DFT results

bare monoclinic ZrO2(-111), surface Zr atom (bonded to 6 O, and to O of the adsorbate; 1.3 Å below the adsorbate-free surface's top heavy atom) beside intact adsorbed EtOH, coverage 0.75 per nm²
functional: r²SCAN ΔSCF on r²SCAN+rVV10 geometries
remark: its lab check passed, but had no case like this; less sure for a transition metal in a compound
Zr 3d5/2 binding energy shift relative to the substrate peak: 0.05 eV
initial-state contribution to the Zr 3d5/2 core-level shift relative to the substrate peak: -0.03 eV
final-state contribution to the Zr 3d5/2 core-level shift relative to the substrate peak: 0.08 eV

hydroxylated α-cristobalite SiO$_2$(101) (single silanols, 4.9 OH/nm²), Zr atom (in C7H11NZr; bonded to N and 5 C, and to 2 O of the surface) of the adsorbed product of the step O-Zr(C5H5)(NMe2)2* + H → O-Zr(C5H5)(NMe2)* + HNMe2 (earlier: ZrCp(NMe2)3 binds at O-H and loses NMe2 as HNMe2), θ = 0.61 nm⁻²
functional: r²SCAN ΔSCF on r²SCAN+rVV10 geometries
remark: not checked against measurements; the product may have lower forms; about the mean of a spin-split line; less sure for a transition metal in a compound
core-level Zr 3d5/2 binding-energy shift (relative to Zr bonded to 3 N and 5 C in gaseous ZrCp(NMe2)3): 0.19 eV
initial-state part of the Zr 3d5/2 shift (relative to Zr bonded to 3 N and 5 C in gaseous ZrCp(NMe2)3): 0.53 eV
final-state (screening) part of the Zr 3d5/2 shift (relative to Zr bonded to 3 N and 5 C in gaseous ZrCp(NMe2)3): -0.34 eV